Calculated properties

| Crystal | Case | Method | Remark | Quadrupole coupling C_Q of ¹⁷O [MHz] |
|---|---|---|---|---|
| amorphous In-Ga oxide (In:Ga = 2:1) | O atom (bonded to 3 In and 1 Ga; 3.15 Å from the defect) at interstitial H (charge +1; as a hydroxyl; nearest metals Ga at 2.4 Å, In at 2.4 Å, Ga at 2.6 Å, Ga at 2.6 Å and In at 2.8 Å) | LAK on r2SCAN geometries | such values missed their lab check; a learned potential made the glass; includes a lasting rearrangement of the glass | -3.20 |